At the r2SCAN0+SOC level, As2Ga3InSb2 in No. 160 (+3% isotropic strain within the (11-20) plane) shows a calculated band gap of 0.44 eV.
According to HSE06, La2N in No. 164 has a calculated band gap of 0.00 eV.
According to HSE06, Al2LaMgPt2 in No. 164 has a volume of 19.7 Å³/atom.
According to r2SCAN, Cu4Mo in No. 139 has a density of 9.448 g/cm³, a mean distance to the nearest neighbour of 2.532 Å, a lattice constant a of 2.564 Å, a lattice constant c of 18.73 Å and a mean distance from the Mo site to its 12 nearest neighbours of 2.675 Å.
At the r2SCAN+SOC level, AuNi4Sc in No. 216 (uniaxially strained by +1.2% along [111]) shows a volume of 12.9 Å³/atom.
At the HSE06 level, NbRu2Ta2W in No. 65 (uniaxially strained by +1.5% along [001]) shows a calculated band gap of 0.00 eV.
According to PET-OMat-S (machine-learned potential), Al3As4BiGa2 in No. 160 has a bulk modulus of 55 GPa.
According to PBEsol, LaLi2NaP2 in No. 164 has a mean electron effective mass of 0.41 m_e.
At the MS-B86bl level, CaCd5 in No. 191 shows a density of states within about 0.2 eV of the Fermi level of 0.367 states/eV per atom.
At the r2SCAN+D3(BJ) level, H2OSSe2Y2 in No. 6 (remark: doubtful: it includes the strain energy of another functional's geometry) shows a formation energy of -1.78 eV/atom.
According to r2SCAN, H2PdSr in No. 166 (keeping the BaPdH2 lattice) has a lowest optical phonon at the zone centre (negative if imaginary) of 69.44 cm⁻¹.
At the PBEsol level, AlAu5Mg in No. 123 shows a phonon-limited resistivity at 300 K of 8.1 μΩ cm.